Simulation summary

[r²SCAN ΔSCF on r²SCAN+rVV10 geometries] hydroxylated monoclinic HfO2(-111), with 2.3 terminal OH and 2.3 bridging OH per nm², N atom (in C9H17HfN2; bonded to 2 C and Hf, and to Hf of the surface; one of 2 alike) of the adsorbed product of the step O-H* + HfCp(NMe2)3 → O-Hf(C5H5)(NMe2)2* + HNMe2, coverage 0.76 per nm² (remark: not checked against measurements; the product may have lower forms): N 1s binding-energy shift relative to gas-phase HfCp(NMe2)3 (N bonded to 2 C and Hf), averaged over 3 atoms of this kind = 0.19 eV, initial-state effect on the N 1s CLBE shift, referenced to N bonded to 2 C and Hf in HfCp(NMe2)3 vapor, mean over 3 such atoms = 1.26 eV, final-state (screening) part of the N 1s shift relative to N bonded to 2 C and Hf in gaseous HfCp(NMe2)3, a mean over 3 such atoms = -1.07 eV
[PBEsol ΔSCF on r²SCAN geometries] AlN (aluminium nitride), nearest-neighbor Be_Al–H_i pair, charge 0, atom: N with 1 Be at 1.72 Å and 3 Al at 1.89 Å, 1.7 Å from the defect (remark: such values missed their lab check): N 1s core-level shift (CLS) referenced to the ideal bulk crystal = -0.18 eV